With r2SCAN, we obtain for a Zn atom (bonded to 4 O; 2.87 Å from the defect) at an O vacancy holding two H (charge +2; as one H on metal and a hydroxyl; the missing O was bonded to 1 In and 3 Zn; nearest metals Zn at 1.9 Å, In at 1.9 Å, Zn at 2.0 Å, Zn at 3.1 Å and Zn at 3.2 Å) in underdense amorphous InGaZnO4 of density 4.75 g/cm³ (remark: such values missed their lab check; a learned potential made the glass) a quadrupole coupling C_Q of ⁶⁷Zn of -7.0 MHz and a field-gradient asymmetry η of 0.65.